First-principles data

According to LAK on r²SCAN geometries, an O atom (of a hydroxyl; neighbours Ga at 1.86 Å (which has 4 O), Ga at 1.95 Å (5 O); H at 1.009 Å; 1.01 Å from the defect) at an O vacancy holding two H (charge +2; as one H on metal and a hydroxyl; the missing O was bonded to 3 Ga; nearest metals Ga at 1.7 Å, Ga at 2.1 Å, Ga at 2.9 Å, Ga at 3.3 Å and Ga at 3.4 Å) in non-crystalline Ga2O3 (remark: such values missed their lab check; a learned potential made the glass) has a ¹⁷O QCC (C_Q) of 5.24 MHz and a quadrupolar asymmetry parameter η_Q of 0.63.